First-principles data

Formula; System; Functional; Remark; Result
non-crystalline SiO₂ with 4.1 surface OH groups per square nanometer; "reaction [C2H3O2]* + AlMe3 → Me* + [C2H3O2]AlMe2 (AlMe3 = trimethylaluminium) at a full inhibitor layer of acetic acid (bound by AcOH + OH* → C2H3O2* + H2O; 3.4 per nm²), less one molecule per cell,, 1.45 nm² cell"; rev-vdW-DF2//r2SCAN+rVV10; "not checked against measurements; from a constrained structure, not a true saddle; one patch of a glass that a learned potential made; the slab has a lower form"; "transition-state level, with the zero of energy at the separated reactants 0.13 eV; activation energy from the adsorbed state 1.09 eV"
Ta(HF)NF₃ on N-terminated ε-TaN(10-11); -; rev-vdW-DF2; some starts fell apart, so it may be short-lived; "sum of net atomic Bader charges over the adsorbate -0.84 e; adsorbate-induced work function change, one adsorbate per 1.12 nm² 0.15 eV; harmonic ν_max of the adsorbate 3653 1/cm"
amorphous oxide with a metal composition of In:Ga:Zn = 3:2:1; O atom (bonded to 3 In and 1 Zn at 1.93 to 2.27 Å), defect-free, quenched sample 2; r2SCAN; "such values missed their lab check; a learned potential made the glass"; "¹⁷O NMR quadrupolar coupling parameter C_Q -1.65 MHz; asymmetry parameter η of the electric field gradient tensor 0.41"
wurtzite ZnO; Li-N pair (Li_{Zn}–N_{O}), charge -1, C3v symmetry, atom: the defect's Li, with 3 O and 1 N as neighbours; r2SCAN; -; "largest wavenumber from the one-atom partial Hessian (rest of the lattice frozen) 459 1/cm; Einstein wavenumber along the intermediate principal axis (all other atoms fixed) 457 1/cm; ν̃_E (softest axis, all other atoms fixed) 321 1/cm"
solution-phase reaction H₂O₂ + SiH₃(GeH₃) → H₂O + SiH₂(OH)(GeH₃) (solvent: water); undissociated molecules at 1 mol/L in pure water, no explicit solvent; ωB97M-V/C-PCM//B3LYP-D4; checked against only a few measurements; Gibbs free energy of reaction at 25 °C -404.7 kJ mol⁻¹
diamond-cubic Ge; interstitial Ru diffusion, path: the lowest for long-range travel, charge 0; r2SCAN; -; migration energy barrier 0.43 eV
Cl/β-Si₃N₄(10-10) (4.5 NH₂ nm⁻², 4.5 NH nm⁻²); coverage 0.76 per nm²; r2SCAN+rVV10; not checked against measurements; "adsorption energy, negative when adsorption is favourable -1.75 eV; energy of adsorption from half an isolated Cl₂ molecule -0.44 eV"
Sc(Me-amd)2 adsorbed on Sc/Si-terminated ScSi(010) (axes c < a < b); Me-amd: N,N'-dimethylacetamidinate; rev-vdW-DF2; the program warned about an electronic state; internal C-C bond length of the adsorbate 1.50 angstrom